Simulation summary

| Formula | Space group | Theory | Formation enthalpy [eV/atom] |
|---|---|---|---|
| Bi2CuO4 | P4/ncc | r2SCAN+U+rVV10 | -1.25 |